the aqueous cleavage of the Si-O bond of Si(OSiH3)F2-OSiH3 (a cluster model of SiO2) by F⁻, 1 further explicit water, etchant at 1 mol/L, associative path / DLPNO-CCSD(T)/CBS//B3LYP-D4 plus ωB97M-V/SMD solvation (remark: this method missed its lab check; with so few waters the barrier may be far off) / Gibbs energy barrier at 25 °C (largest rise from the reactants or any minimum reached first): 95.0 kJ/mol / log10 of the Eyring rate per bond in s⁻¹ (25 °C, 1 mol/L of etchant): -3.8